1. P42/nmc-phase Hf0.5Zr0.5O2 whose cation sites are 3.12% Ba and whose O sites are 1.56% vacant, the vacancies compensating the dopant, 0% biaxial strain relative to the polar phase's (111) plane, lowest-energy orientation for this phase, one Zr16Hf15BaO63 SQS cell: PBEsol (remark: the same calculation in r2SCAN+rVV10 missed its lab check; the tetragonal cell is distorted, and is tetragonal only on average) energy difference from the polar Pca2_1 film, E − E_film(Pca2_1) 36.4 meV per formula unit
2. beta-gallium sesquioxide (#12), vacancy-tin pair (v_O–Sn_Ga), on the 6-fold O-coordinated Ga site (mean Ga–O 2.00 Å) and the 4-fold Ga-coordinated O site (mean O–Ga 2.01 Å), magnetic moment 1 μB in the +2 charge state and 0 μB in the +1 state, metastable configuration for charges +2 and +1: HSE06 (remark: one charge is never the lowest (negative U); the pair isn't bound at some charges) (2+/+) level relative to the valence band maximum 2.50 eV, (2+/+) level's depth below the conduction band minimum 1.71 eV
3. 3C-carborundum, interstitial manganese atom (Mn_i), defect charge +2, spin moment 5 μB, phonon-electron scattering not included: r2SCAN + T-matrix and Boltzmann transport (remark: this method missed its lab check on dopants that give free carriers; the defect's scattering is probably a little low; leaves out scattering by the defect's spin or reorientation; may not be converged in the phonon mesh; rough, as it's largely extrapolated to long waves) lattice thermal conductivity (LTC) with 1 × 10^21 defects/cm^3 at T = 300 K 91.8 W/m-K
4. Ga-Zn-O in the amorphous phase (Ga:Zn at. ratio 1:2), O atom (neighbours Ga at 1.83 Å (which has 4 O), Zn at 1.88 Å (4 O), Zn at 1.92 Å (4 O); 3.75 Å from the defect) at an O vacancy (charge +2; the missing O was bonded to 1 Ga and 2 Zn; nearest metals Zn at 2.4 Å, Ga at 2.4 Å, Zn at 3.0 Å, Zn at 3.2 Å and Zn at 3.5 Å): r²SCAN (remark: such values missed their lab check; a learned potential made the glass) ¹⁷O quadrupolar coupling constant C_Q 4.91 MHz, quadrupole asymmetry parameter η 0.62
5. monoclinic zirconium(IV) oxide (#14), hydrogen-tantalum pair (H_i–Ta_Zr), charge +1, spin 1/2, about C1 symmetry, nucleus: Zr with 7 O at 2.05 to 2.28 Å, 3.43 Å from the atom with the most spin: HSE06 (remark: hardly checked against measurements for such a metal; this charge is never the stable one; the isotropic part is numerically unsure by about 3 MHz; the isotropic part lacks core polarization) isotropic component of the ⁹¹Zr hyperfine tensor -4.45 MHz
6. OH-terminated amorphous Ta2O5 (4.7 OH nm⁻²), Al atom (in C4H10Al; bonded to 2 C, and to 2 O of the surface) of the adsorbed product of the step O-H* + AlEt3 → O-AlEt2* + C2H6, areal coverage of 0.79 per square nanometer: PBEsol ΔSCF on r2SCAN+rVV10 geometries (remark: its lab check passed, but had no case like this; one small patch, and a learned potential made the glass; the surface is metastable, as it has a lower form; its calibration, in a metal, may not carry over; the product may have lower forms) Al 2p3/2 BE (vs. E_vac of the adsorbate-free surface, one-point calibration to experiment) 76.93 eV
7. Sn-doped InSb (F-43m, 2.3×10²⁰ cm⁻³, 1.56% of In sites substituted), periodically repeated neutral impurity, at the pure host's r2SCAN+rVV10 lattice constants, SOC not included: TASK on r2SCAN geometries (remark: not checked against measurements) number of free electrons per dopant atom 1
8. amorphous phase of In-Ga-Zn-O with 3:2:1 cation stoichiometry, O atom (neighbours Ga at 1.91 Å (which has 5 O), In at 2.06 Å (6 O), In at 2.18 Å (6 O), In at 2.32 Å (6 O); 2.36 Å from the defect) at an O vacancy (charge +2; the missing O was bonded to 3 In and 1 Zn; nearest metals In at 2.3 Å, In at 2.3 Å, Zn at 2.5 Å, In at 2.5 Å and Ga at 3.4 Å), spectral broadening 1 eV, measured ZnO peak used as the energy calibration standard: r2SCAN with a full core hole (remark: not checked against measurements; a learned potential made the glass; includes a lasting rearrangement of the glass) O K-edge absorption intensity at the top of peak 1 of 4 (as a cross section) 1.25 Mb, O K-edge XAS peak cross-section (peak 2 of 4) 0.60 Mb, maximum cross-section of the 3rd of 4 peaks in the O K-edge absorption spectrum 0.83 Mb, O K-edge XAS peak cross-section (peak 4 of 4) 0.34 Mb
9. α-SiO2(0001) (quartz) with 9.7 geminal Si–OH groups per nm², surface O atom (bonded to H and Si, and to S of the adsorbate; donating an H bond to O; 0.2 Å below the adsorbate-free surface's top heavy atom) beside adsorbed atomic S, areal coverage of 0.70 per square nanometer: r2SCAN+rVV10 (remark: at best metastable, as a reacted form is lower) O–H bond length 1.06 angstrom, O–Si bond length 1.67 angstrom, oxygen–sulfur bond distance to the adsorbate 1.81 angstrom, donated H-bond length (H···O) 1.42 angstrom
10. Si0.5Ge0.5(100), with OH on each dimer's Si and H on its Ge, on alternate sides of the row, F atom (in F5W; bonded to W; accepting an H bond from O; one of 5 alike) of the adsorbed product of the step O-H* + WF6 → O-WF5* + HF, coverage 0.82 per nm²: r2SCAN ΔSCF on r2SCAN+rVV10 geometries (remark: its lab check passed, but had no case like this; one random arrangement of the alloy; the product may have lower forms; less sure, as electrons probably drifted into a level that the hole pulls down) F 1s BE (vs. E_vac of the adsorbate-free surface, one-point calibration to experiment) 689.87 eV
11. Si(110):H (1 H per top Si), etch step (*Si)(*SiH)2SiI + HI(g) → (*Si)(*SiH)SiI2 + *SiH2 (HI breaking the Si-Si chain bond), cell area 1.25 nm²: r2SCAN+rVV10 (remark: its k-points omit Γ, so the gap may be too wide) energy of the highest occupied state of the initial slab, referenced to vacuum -5.46 eV, slab LUMO energy vs. vacuum before the reaction step -3.39 eV
12. β-Si3N4(0001) surface with 6.0 NH2/nm² and 6.0 NH/nm², reaction N-Ti(NH2)2(NMe2)* + NH3 → N-Ti(NH2)3* + HNMe2 (co-reactant's ligand exchange; following N-H* + Ti(NMe2)4 → N-Ti(NMe2)3* + HNMe2 and then N-Ti(NMe2)3* + NH3 → N-Ti(NH2)(NMe2)2* + HNMe2 and then N-Ti(NH2)(NMe2)2* + NH3 → N-Ti(NH2)2(NMe2)* + HNMe2; the grafted Ti is bonded to one NH of the surface), cell area 1.50 nm²: RPBE//r2SCAN+rVV10 (remark: r2SCAN+rVV10 missed its lab check on barriers) barrier height ΔE‡ referenced to the adsorbed reactant state 1.13 eV, relative energy of the TS (separated reactants = 0) 1.23 eV, reverse activation barrier Ea,r with respect to the adsorbed products 0.22 eV, overall energy barrier including desorption (largest rise from any state to a subsequent one) 1.23 eV
13. HCOOH adsorbed on the (111) face of rhodium with an existing adlayer of 1.3 acac/nm², 1.57 nm² cell, acac: acetylacetonate: RPBE//rev-vdW-DF2 (remark: the same calculation in rev-vdW-DF2 missed its lab check on clean surfaces) energy of adsorption (negative = exothermic) 0.05 eV
14. Ca/Hf co-doped zinc-blende Al0.67Sc0.33N (4.17% Ca and 4.17% Hf, as fractions of cation sites), relaxed lattice parameters and positions (zero stress), one Al28Sc16Hf2Ca2N48 SQS, no configurational averaging: HSE06 on r2SCAN+rVV10 geometries (remark: not checked against measurements) VBM relative to wurtzite, aligned at the anions 0.15 eV, conduction band edge position relative to the wurtzite conduction band edge, aligned at the anions -0.50 eV
15. In-Ga-O in the amorphous phase (In:Ga at. ratio 1:5), O atom (bonded to 2 Ga at 1.81 to 1.83 Å) (the lower in coupling of 2 such), no defects, quench #6: r²SCAN (remark: such values missed their lab check; a learned potential made the glass; the sign means little, as η is near 1) ¹⁷O quadrupolar coupling constant C_Q -4.84 MHz, quadrupole asymmetry parameter η 0.94
16. ZrSiO4 (zirconium(IV) silicate) (#141), fluorine-aluminum pair (F_O–Al_Si), charge -1, spin 1/2, about Cs symmetry, nucleus: Si with 4 O at 1.61 to 1.63 Å, 3.67 Å from the atom with the most spin, mean of 2 alike: PBEsol on HSE06 geometries (remark: the isotropic part lacks core polarization) ²⁹Si isotropic hyperfine coupling constant -0.53 MHz, axial spin-dipolar term b of the ²⁹Si A-tensor (A∥ = a_iso + 2b) -0.70 MHz
17. Ru(PhEt)(chd) adsorbed on Ru(10-15) precovered with 5.9 NH per nm², 1.69 nm² cell, PhEt: ethylbenzene, chd: 1,3-cyclohexadiene: RPBE//rev-vdW-DF2 (remark: the same calculation in rev-vdW-DF2 missed its lab check on clean surfaces; a bond is so stretched that an adsorbate may be little more than its pieces; the layer rearranges into a higher form than its reference, and a lower one may exist; an adsorbate's ring lies on the surface, and has nearly left its metal; it may split as it lands; the search may have missed a lower arrangement of the layer) energy of adsorption (negative = exothermic) 0.67 eV
18. 1L WS2 covered by amorphous HfO2, W atom (bonded to 5 S at 2.37 to 2.41 Å; 2.4 Å from the defect's centre; 3.0 Å into the monolayer WS2 from the other interface) at an S vacancy (charge -1; spin moment 1 μB; 1.5 Å into the monolayer WS2 from the interface) in a stack: PBEsol ΔSCF on HSE06+D3(BJ) geometries (remark: atoms' shifts narrowly missed their lab check; one small model of the interface) initial-state part of the W 4f shift (relative to the mean line inside the monolayer WS2 without the defect) -0.78 eV, final-state (screening) part of the W 4f shift (relative to the mean line inside the monolayer WS2 without the defect) -0.06 eV
19. inward diffusion of S at the Si-terminated NbSi2(10-12) surface, 1.0 S atoms/nm², from its most stable site on the surface to that up to 2.15 Å deep: rev-vdW-DF2 (remark: not checked against measurements; a lower route may have been missed; the saddle leads to a state with a displaced host atom) overall classical barrier height (ZPE excluded) 5.21 eV
20. Si vacancy with added H near the interface of nitrided SiO2 on 4H-SiC(11-20), d = 2.2 Å into 4H-SiC from interface 1: r²SCAN (remark: one site in one model; a nearby site is lower; a lower state of another sort isn't counted; not checked against measurements) E_bind(H) w.r.t. H_i 6.8 Å into 4H-SiC, positive if bound, EF at CBM(4H-SiC) 3.29 eV
21. Ga-Zn-O in the amorphous phase (Ga:Zn at. ratio 2:1), O atom (bonded to 1 Ga and 2 Zn at 1.86 to 2.00 Å), no defects, quench #3: HSE06 on r2SCAN geometries (remark: such values missed their lab check; a learned potential made the glass) ¹⁷O quadrupolar coupling constant C_Q 4.47 MHz
22. InGaZnO4 in the amorphous state, reaction Ga-O + CH3OH → Ga-OCH3 + H-O of one molecule with one Ga-O bond, single site picked for low TS energy, d(Ga–O) = 1.91 Å, attacked Ga coordination 5 O, leaving O coordination 2 Ga + 1 In, angles to the bond at that O = 104°, 105°: r2SCAN+rVV10 (remark: a learned potential made the glass) calculated zone-centre energy gap of the cell prior to the molecule's arrival 1.43 eV, calculated Eg(Γ) of the cell in the reactant complex 1.54 eV, calculated Eg (Γ point, TS) 1.51 eV, calculated cell bandgap at the Γ point after the reaction 1.46 eV
23. amorphous HfO2 with 6.7 F per nm², surface Hf atom (bonded to 3 O and 3 F, and to O of the adsorbate; 2.7 Å below the adsorbate-free surface's top heavy atom) beside intact adsorbed acetic acid, coverage 0.84 per nm²: PBEsol ΔSCF on r2SCAN+rVV10 geometries (remark: its lab check passed, but had no case like this; one small patch, and a learned potential made the glass; the surface is metastable, as it has a lower form; at best metastable, as a reacted form is lower; a bond of the surface opens; less sure for a transition metal in a compound) Hf 4f7/2 chemical shift referenced to the substrate's own Hf 4f7/2 line 0.63 eV
24. aqueous-phase hydrolysis of the Si-O linkage by water in the Si(OH)2F-OSi(OH)3 cluster representing SiO2, associative route in pure H₂O, 2 explicit waters in addition to the reactants: DLPNO-CCSD(T)/CBS//B3LYP-D4 plus ωB97M-V/SMD solvation (remark: this method missed its lab check; in ωB97M-V/SMD it lies below a neighboring minimum, so is no barrier from that side) Gibbs free energy of the second transition state (H transfer) relative to the separated reactants at 25 °C 61.3 kJ mol⁻¹, free energy of the third activated complex (H transfer) relative to the sum of the individual reactant free energies at 25 °C 68.4 kJ mol⁻¹
25. amorphous phase of In-Ga-Zn-O with 2:1:1 cation stoichiometry, O atom (bonded to 3 In; 3.82 Å from the defect) at an O vacancy (charge 0; the missing O was bonded to 1 In and 2 Ga; nearest metals In at 1.6 Å, Ga at 1.7 Å, Ga at 2.2 Å, Zn at 3.4 Å and Zn at 3.5 Å): r²SCAN (remark: not checked against measurements; a learned potential made the glass; with the core hole its sign may differ) initial-state O 1s core-level binding energy shift relative to the O average in the defect-free film -0.08 eV, initial-state ΔBE(O 1s) vs. the same atom without the defect 0.00 eV
26. aqueous-phase [Cd(C2H8N2)2(H2O)2]2+, distorted octahedral, singlet, ligand bound by 4 amine N; ligand, in any protonation state: ethylenediamine: ωB97M-V/SMD//B3LYP-D4 with no outer waters lowest Cd–N_amine Wiberg bond index 0.14, max WBI(Cd–N_amine) to the ligand 0.16, WBI(Cd–OH₂) 0.06
27. amorphous phase of In-Ga-Zn-O with 2:3:1 cation stoichiometry, O atom (bonded to 2 Ga and 1 Zn; 2.74 Å from the defect) at an O vacancy with one H 3.0 Å away (charge -1; as H on metal; the missing O was bonded to 2 Ga and 1 Zn; the metals nearest to the vacant site are Zn at 1.8 Å, In at 2.0 Å, In at 2.5 Å, Ga at 3.3 Å and Ga at 3.5 Å): LAK on r2SCAN geometries (remark: such values missed their lab check; a learned potential made the glass; metals trap two of the electrons, and in HSE06 such forms are almost never as stable as charge +1; includes a lasting rearrangement of the glass) ¹⁷O quadrupolar coupling constant C_Q 4.41 MHz
28. amorphous phase of In-Ga-Zn-O with 1:1:2 cation stoichiometry, O atom (bonded to 2 Ga and 1 Zn at 1.89 to 1.93 Å), no defects, quench #8: HSE06 on r2SCAN geometries (remark: such values missed their lab check; a learned potential made the glass) ¹⁷O quadrupolar coupling constant C_Q 3.54 MHz
29. clean VN(100), recoil ejection of V from the surface, 8.125 eV V recoil perpendicular to and away from the surface, site 0.33 Å below the outermost atom, 5 V–N surface bonds, cell area 0.67 nm², 0 K, one run: r2SCAN molecular dynamics sphere-integrated magnetic moment on the V after 110.62 fs 3.39 μB, sphere-integrated magnetic moment on the V after 141.49 fs 3.44 μB
30. the gas-phase addition MoOCl3 + BCl3 → Mo(BCl2O)Cl4: transition-state theory with Eckart tunneling on PW6B95-D3(BJ)//ωB97X-D3(BJ) (remark: not checked against measurements; may be far slower at low pressure) log10(k∞/cm³ molecule⁻¹ s⁻¹) at 100 °C -16.0, log10(k∞/cm³ molecule⁻¹ s⁻¹) at 200 °C -15.9, log10(k∞/cm³ molecule⁻¹ s⁻¹) at 300 °C -15.8, log10(k∞/cm³ molecule⁻¹ s⁻¹) at 400 °C -15.7
31. single In atom adsorbed at the B step edge (triangular microfacet) of Ag(111): transition-state theory on PBEsol with r2SCAN+rVV10's prefactor (remark: the same calculation in r2SCAN+rVV10 missed its lab check on barriers; only a scale, as the barrier is under 3 kT) k_terrace per path for hopping (T = 25 °C) 1.4e+11 s⁻¹, k_terrace per path for hopping (T = 100 °C) 2e+11 s⁻¹, k_terrace per path for hopping (T = 250 °C) 3.1e+11 s⁻¹, k_terrace per path for hopping (T = 400 °C) 4e+11 s⁻¹
32. hydroxylated α-Al2O3(0001) surface with 15.3 bridging OH groups per nm², band of the symmetric C-H stretch of CH3 bonded to C (one mode per cell) at the reacting site after the step O-SiMe3* + ZnEt2 → O-ZnEt* + SiMe3Et (earlier: SiMe3(NMe2) binds at O-H and loses NMe2 as HNMe2), 1.4 nm² surface cell: rev-vdW-DF2 (remark: such values missed their lab check in r2SCAN+rVV10; the product may have lower forms) vibrational frequency in the harmonic approximation 2900 cm⁻¹